Simulation summary

Task: estimate the HSE result for wurtsalt ZnZrN$_{2}$ (space group P3m1).
Answer: a-axis lattice thermal conductivity at room temperature (BTE, HSE06) 9.47 W/m·K, HSE06 phonon thermal conductivity in the b direction at room temperature from Boltzmann transport theory 9.47 W/m·K, κ$_{L}$ along c at room temperature (HSE06, phonon BTE) 8.87 W/m·K, thermal-conductivity-weighted median phonon mean free path at room temperature from HSE06 BTE calculations 23.1 nm, average isotopically pure lattice thermal conductivity at room temperature (BTE, HSE06) 9.49 W/m·K and 4ph share of the total scattering rate of heat-carrying phonons at room temperature (HSE06 phonon BTE) 9.0 %

Task: estimate the r²SCAN result for SiN2 (space group P-6m2).
Answer: mass density 3.97 g cm⁻³, energy relative to competing phases 1020 meV per atom and cohesive energy 4.73 eV/atom

Task: estimate the r2SCAN+U result for bismuth nickel scandium oxide (BiNi$_{2}$ScO$_{6}$) (space group R3).
Answer: shear modulus of elasticity 79 GPa and E 205 GPa

Task: estimate the r²SCAN result for Mg$_{2}$Zn$_{2}$RuMo$_{5}$N$_{10}$ (space group P6$_{3}$/mmc).
Answer: mass density 7.66 g cm⁻³, energy relative to competing phases 112 meV per atom, cohesive energy 5.00 eV/atom and DOS at the Fermi level 0.09 per eV per atom

Task: estimate the Boltzmann equation in r2SCAN result for aluminum rhodium oxide (Al$_{4}$Rh$_{2}$O$_{9}$) (space group P6$_{3}$/mcm).
Answer: fractional contribution of intermode tunnelling to κ$_{ph}$ at room temperature from the phonon Boltzmann equation in r2SCAN 2.36 %, lattice thermal conductivity anisotropy ratio κ$_{max}$/κ$_{min}$ at room temperature (BTE, r2SCAN) 1.47, κ$_{lat}$ along the lowest-conductivity axis (T = 300 K, BTE, r²SCAN) 23.90 W/m·K, average phonon linewidth-to-frequency ratio at room temperature from the Boltzmann transport equation with r2SCAN 0.85 % and average lattice thermal conductivity at room temperature (r2SCAN) 31.3 W/m·K

Task: estimate the r²SCAN result for AgMnSe2 (space group I-42d).
Answer: E$_{form}$ -0.47 eV/atom

Q: What does r²SCAN give for cobalt indium tin sulfide (Co$_{3}$InSnS$_{2}$) (space group R-3m)?
A: The E$_{form}$ is -0.33 eV/atom.

Task: estimate the r2SCAN+U result for cesium manganese oxide (Cs$_{2}$MnO$_{3}$) (space group Cmce).
Answer: mass density 4.65 g cm⁻³ and energy relative to competing phases 73 meV per atom